Calculated properties

compound, symmetry, case, method, work function Φ [eV]
Mg3PtAu2(110) slab, P4/mmm, 6.7 Å film, HSE12s, 4.06
SrPt2As2(010) slab, P21/c, 4.5 Å film, mBEEF, 3.59